Computed values

Q: What does r2SCAN give for Hf on Al's site next to interstitial H in rhombohedral LaAlO3 [R-3c] (in its lowest form at each charge) (remark: rough, as the host's stress is far from linear; not checked against measurements)?
A: The pressure derivative of the (+1/0) level position above the valence-band maximum is 3 meV/GPa and the pressure derivative of the (+1/0) level depth below the conduction-band minimum is -9 meV/GPa.